r²SCAN, Reuss's bound at 300 K gives Be₂GeO₄ (P2₁/c) a r2SCAN-calculated K_Reuss at 300 K of 112.5 GPa.